Simulation summary

When Ba2LaTaO6 in C2/m is calculated with r²SCAN, the theoretical density is 7.08 g/cc, the decomposition energy (negative if stable) is -31 meV per atom and the atomisation energy per atom is 6.68 eV per atom.
When Au2SiTe2Se in Imm2 is calculated with r²SCAN+rVV10, the theoretical density is 7.68 g/cc, the decomposition energy (negative if stable) is 203 meV per atom, the atomisation energy per atom is 3.34 eV per atom and the N(EF) is 0.20 per eV per atom.
When Li5Ag intermetallic in C2/m, no. 12 is calculated with PBEsol, the theoretical density is 2.29 g/cc, the decomposition energy (negative if stable) is 1 meV per atom and the N(EF) is 0.42 per eV per atom.
When β-NaFeO2-type ZnGeN2 is calculated with r²SCAN, the theoretical density is 6.07 g/cc, the decomposition energy (negative if stable) is -229 meV per atom and the atomisation energy per atom is 4.07 eV per atom.
When VO2(M) is calculated with r²SCAN, the theoretical density is 4.72 g/cc, the decomposition energy (negative if stable) is 15 meV per atom, the atomisation energy per atom is 6.07 eV per atom and the N(EF) is 0.42 per eV per atom. When it is measured, the density is 4.65 g/cm³ (specific gravity) and the cohesive energy is 5.96 eV per atom (heats of formation).
When Sn5SbTe4 in R-3m, no. 166 is calculated with r²SCAN+rVV10, the theoretical density is 6.58 g/cc, the decomposition energy (negative if stable) is 15 meV per atom, the atomisation energy per atom is 3.20 eV per atom and the N(EF) is 0.36 per eV per atom.
We ran r²SCAN+U on scandium tungsten oxide (Sc3WO7) in C222_1, no. 20 and found that its theoretical density is 5.69 g/cc and its decomposition energy (negative if stable) is 76 meV per atom.
We ran r²SCAN on Pd3Ag4 in R-3m and found that its theoretical density is 11.05 g/cc, its decomposition energy (negative if stable) is 7 meV per atom, its atomisation energy per atom is 3.47 eV per atom and its N(EF) is 0.42 per eV per atom.
We ran r²SCAN+rVV10 on roquesite (CuInS2) and found that its theoretical density is 4.80 g/cc, its decomposition energy (negative if stable) is -34 meV per atom and its atomisation energy per atom is 3.85 eV per atom. Experiment gives it a density of 4.75 g/cm³ (chalcopyrite).
When Mg2Ni3O8 in C2/m (no spin) is calculated with r²SCAN+U, the theoretical density is 4.40 g/cc and the N(EF) is 0.111 per eV per atom.
When nickel zinc silicide (Ni4Zn3Si) in P4/mmm, no. 123 is calculated with r²SCAN, the theoretical density is 8.34 g/cc, the decomposition energy (negative if stable) is 24 meV per atom, the atomisation energy per atom is 3.79 eV per atom and the N(EF) is 0.36 per eV per atom.
We ran r²SCAN on Cu3Al intermetallic in Pmmn, no. 59 and found that its theoretical density is 7.50 g/cc, its decomposition energy (negative if stable) is -2 meV per atom, its atomisation energy per atom is 4.02 eV per atom and its N(EF) is 0.32 per eV per atom.
When thallium manganese telluride (Tl2Mn3Te6) in C2/m, no. 12 is calculated with r²SCAN, the theoretical density is 6.66 g/cc, the decomposition energy (negative if stable) is 19 meV per atom, the atomisation energy per atom is 2.91 eV per atom and the N(EF) is 0.42 per eV per atom.
When PrRu2Al10 in Cmcm is calculated with r²SCAN, the theoretical density is 4.77 g/cc, the decomposition energy (negative if stable) is -35 meV per atom and the N(EF) is 0.22 per eV per atom.
When La3Au3Bi4 intermetallic in I-43d, no. 220 is calculated with r²SCAN, the theoretical density is 10.90 g/cc, the decomposition energy (negative if stable) is -71 meV per atom and the atomisation energy per atom is 4.05 eV per atom.
We ran r²SCAN+rVV10 on LiSr3SbO6 in R-3c, no. 167 and found that its theoretical density is 5.28 g/cc, its decomposition energy (negative if stable) is -57 meV per atom and its atomisation energy per atom is 5.14 eV per atom.
When Cu3SiO4 in I-42m, no. 121 is calculated with r²SCAN+U, the theoretical density is 5.30 g/cc and the decomposition energy (negative if stable) is 104 meV per atom.
We ran r²SCAN+rVV10 on lithium magnesium bromide (Li2MgBr4) in Cmmm, no. 65 and found that its theoretical density is 3.69 g/cc, its decomposition energy (negative if stable) is -1 meV per atom and its atomisation energy per atom is 3.30 eV per atom.
We ran r²SCAN on La4O4Se2S in Amm2, no. 38 and found that its theoretical density is 5.90 g/cc, its decomposition energy (negative if stable) is 2 meV per atom and its atomisation energy per atom is 6.32 eV per atom.
When manganese tin oxide (MnSn2O6) in Pbcn, no. 60 is calculated with r²SCAN+U, the theoretical density is 6.57 g/cc and the decomposition energy (negative if stable) is 43 meV per atom.
We ran PBEsol on Cu2ZnGeTe4 in I-42m and found that its theoretical density is 6.05 g/cc, its decomposition energy (negative if stable) is 18 meV per atom and its N(EF) is 0.08 per eV per atom. Experiment gives Cu2ZnGeTe4 (I-42m) a density of 6.067 g/cm³ (stannite, 300 K, X-ray).
We ran HSE06 on indium oxide (In3O4) in Fd-3m, no. 227 and found that its theoretical density is 6.86 g/cc and its decomposition energy (negative if stable) is 137 meV per atom.
We ran r²SCAN+rVV10 on Ag2Al2Te3S in C2 and found that its theoretical density is 5.14 g/cc, its decomposition energy (negative if stable) is 37 meV per atom and its atomisation energy per atom is 3.55 eV per atom.
We ran r²SCAN on strontium yttrium fluoride (SrY2F8) in C2/m, no. 12 and found that its theoretical density is 4.77 g/cc, its decomposition energy (negative if stable) is 22 meV per atom and its atomisation energy per atom is 5.94 eV per atom.